| crystal | system | method | remark | ground-state Bader charge of Hf [e] | net Bader charge of the core-ionized hafnium atom, core-hole charge included [e] |
|---|---|---|---|---|---|
| HfO2 (amorphous, 6.7 surface OH per nm²) | surface Hf atom (bonded to 6 O, and to N of the adsorbate; 3.0 Å below the adsorbate-free surface's top heavy atom) beside intact adsorbed Al(NMe2)3, at a coverage of 0.84/nm² | r2SCAN on r2SCAN+rVV10 geometries | one small patch, and a learned potential made the glass; at best metastable, as a reacted form is lower | 2.66 | 2.78 |